Crystal & Space group & Method & Remark & Formation energy per atom [eV atom⁻¹] \\
\hline
YPt5As & P4/mmm & AM05 & doubtful: it includes the strain energy of another functional's geometry & -0.69 \\
AlIn3N3Sb & Cm, monoclinic & MS-B86bl & - & 0.13 \\
Ga2Ba3O6 & I4/mmm, tetragonal & r2SCAN & - & -2.54 \\
MoNi2Al & P63/mmc & HSE06 & doubtful: it includes the strain energy of another functional's geometry & -0.12 \\
Nb2Ta2V & C2/m, monoclinic & PET-OMAD-S (machine-learned potential) & - & 0.05 \\
ordered In0.25Ga0.75P0.75As0.25 & P3m1, trigonal & r2SCAN+rVV10 & doubtful: it includes the strain energy of another functional's geometry & -0.41 \\
Mg2SnGeS6 & R3 & MS2 & doubtful: it includes the strain energy of another functional's geometry & -0.81 \\
CaSnN2O8 & C2/m & MACE-MPA-0 (machine-learned potential) & - & -0.97 \\